* SrLa2S2F4 (space group I4/mmm, tetragonal): DFT-r2SCAN (remark: without LO-TO splitting) highest phonon wavenumber at q = 0 (without LO–TO splitting) 380 cm^-1